crystal	case	functional	remark	XPS chemical shift ΔE_b of the Zn 2p level relative to its mean in the defect-free film [eV]
amorphous InGaZnO4	Zn atom (neighbours O at 1.94, 1.96 and 2.08 Å; H at 1.58 Å; nearest metal Zn at 3.02 Å; 1.58 Å from the defect) at interstitial H (charge -1; as H on metal; nearest metals Zn at 1.6 Å, Zn at 1.7 Å, Zn at 3.0 Å, Ga at 3.1 Å and Zn at 3.2 Å)	LAK ΔSCF on r2SCAN geometries	not checked against measurements; a learned potential made the glass; usually not the lowest form at this charge; without the cell's charged background, about 0.2 eV higher per unit of positive charge	-0.30